1. triclinic CuGaI₃Cl in #1: DFT-HSE06 theoretical minimum direct band gap 3.15 eV, theoretical band gap including spin-orbit coupling 2.97 eV, theoretical minimum direct band gap with spin-orbit coupling 2.98 eV
2. Rb8Ga5H15 in Fd-3: DFT-HSE06 theoretical minimum direct band gap 3.68 eV, theoretical band gap including spin-orbit coupling 3.66 eV